1. gallium atom replacing selenium in a free-standing 2H-WSe2 monolayer: r2SCAN+rVV10 (remark: such values missed their lab check) transition level above valence band (+1/0) 0.31 eV, transition level below conduction band (+1/0) 1.39 eV, transition level relative to the vacuum level (+1/0) -5.03 eV, transition level above valence band (0/-1) 0.92 eV, transition level below conduction band (0/-1) 0.78 eV, transition level relative to the vacuum level (0/-1) -4.42 eV
2. bixbyite In2O3, Fe_i defect: DD-RSH-CAM (remark: a lower state may be missing; less sure for a partly filled d or f shell; the carriers may be the host's own; a charge may not be stable; the host's gap may be too wide; this method missed its lab check) transition level above valence band (+4/+3) 0.33 eV, transition level below conduction band (+4/+3) 3.35 eV
3. ZnTe (F-43m), O on Te's site: DFT-HSE06 (remark: spin-orbit coupling matters here, and is left out) transition level above valence band (0/-2) 1.91 eV, transition level below conduction band (0/-2) 0.42 eV
4. BN (F-43m), interstitial Ti: DD-RSH-CAM (remark: a lower state may be missing; not converged with the cell's size; less sure for a partly filled d or f shell; this method missed its lab check) transition level above valence band (+1/0) 3.72 eV, transition level below conduction band (+1/0) 2.82 eV, transition level above valence band (0/-1) 5.78 eV, transition level below conduction band (0/-1) 0.77 eV
5. monoclinic HfO2, Pb_Hf defect, net spin moment: 0 μB for charge 0, 1 μB for charge -1: HISS (remark: one charge is never the lowest (negative U); this method missed its lab check) transition level above valence band (0/-1) 4.03 eV, transition level below conduction band (0/-1) 2.55 eV
6. lone O adatom on free-standing phosphorene-like (puckered) monolayer SnS: r2SCAN+rVV10+SOC (remark: one charge is never the lowest in HSE06 (negative U); an unsure charge correction; such values missed their lab check) transition level above valence band (+2/+1) -0.27 eV, transition level below conduction band (+2/+1) 2.05 eV, transition level relative to the vacuum level (+2/+1) -5.23 eV, transition level above valence band (-1/-2) 1.08 eV, transition level below conduction band (-1/-2) 0.71 eV, transition level relative to the vacuum level (-1/-2) -3.89 eV
7. cobalt atom replacing sulfur in a free-standing 2H-WS2 monolayer: r2SCAN+rVV10+SOC (remark: such values missed their lab check) transition level above valence band (+1/0) 0.20 eV, transition level below conduction band (+1/0) 1.51 eV, transition level relative to the vacuum level (+1/0) -5.52 eV, transition level above valence band (0/-1) 1.65 eV, transition level below conduction band (0/-1) 0.06 eV, transition level relative to the vacuum level (0/-1) -4.07 eV
8. MgO (Fm-3m), F_O-V_Mg, most stable configuration of each charge state: HSEsol (remark: not checked against measurements) transition level above valence band (0/-1) 0.70 eV, pressure coefficient of the transition level's height above the valence band (0/-1) 5 meV/GPa, pressure coefficient of the transition level's depth below the conduction band (0/-1) 58 meV/GPa
9. Mg substituting for Sn in free-standing monolayer 1T-SnSe2: r2SCAN+rVV10 (remark: one charge is never the lowest in HSE06 (negative U); such values missed their lab check) transition level above valence band (0/-1) 1.05 eV, transition level below conduction band (0/-1) 0.05 eV, transition level relative to the vacuum level (0/-1) -5.29 eV, transition level above valence band (-1/-2) 1.04 eV, transition level below conduction band (-1/-2) 0.06 eV, transition level relative to the vacuum level (-1/-2) -5.29 eV
10. Al adsorbed on free-standing single-layer 2H-MoSe2: DFT-HSE06 (remark: the defect holds the carrier little better than the perfect sheet does; such values missed their lab check) transition level above valence band (0/-1) 2.08 eV, transition level below conduction band (0/-1) -0.11 eV, transition level relative to the vacuum level (0/-1) -3.64 eV
11. cubic Y2O3 (Ia-3), V_O defect, net spin moment: 0 μB for charge 0, 1 μB for charge -1: DFT-r2SCAN (remark: this method missed its lab check) transition level above valence band (0/-1) 4.55 eV, transition level below conduction band (0/-1) 0.13 eV
12. OH occupying one Se site in an unsupported 1T-phase HfSe2 monolayer: r2SCAN+rVV10+SOC (remark: depends on the cell's size; one charge is never the lowest in HSE06 (negative U); such values missed their lab check) transition level above valence band (0/-1) 0.67 eV, transition level below conduction band (0/-1) 0.12 eV, transition level relative to the vacuum level (0/-1) -5.05 eV
13. hexagonal La2O3, Ge_La defect, most stable configuration of each charge state: DFT-r2SCAN (remark: not checked against measurements) transition level above valence band (+1/-1) 2.66 eV, pressure coefficient of the transition level's height above the valence band (+1/-1) 13 meV/GPa, pressure coefficient of the transition level's depth below the conduction band (+1/-1) -11 meV/GPa
14. diamond cubic Si (Fd-3m), Mo on Si's site, net spin 2 μB at charge 0 and 1 μB at charge -1: DFT-r2SCAN (remark: one charge would lose its carrier to a band; this method missed its lab check) transition level above valence band (0/-1) 0.83 eV, transition level below conduction band (0/-1) -0.06 eV [lab value: Si (Fd-3m): defect level above the valence band 0.3 eV (for Mo, acceptor)]
15. Si2ON2 (Cmc21), Hf on Si's site: DD-RSH-CAM (remark: spin-orbit coupling matters here, and is left out; less sure for a partly filled d or f shell; the host's gap may be too wide) transition level above valence band (+1/0) 0.92 eV, transition level below conduction band (+1/0) 7.19 eV, transition level above valence band (0/-2) 6.57 eV, transition level below conduction band (0/-2) 1.54 eV
16. Pd substituting for S in free-standing monolayer 1T-SnS2: dielectric-dependent range-separated hybrid r2SCAN (remark: the same atoms are lower as another defect; such values missed their lab check) transition level above valence band (+2/+1) 0.88 eV, transition level below conduction band (+2/+1) 2.70 eV, transition level relative to the vacuum level (+2/+1) -7.14 eV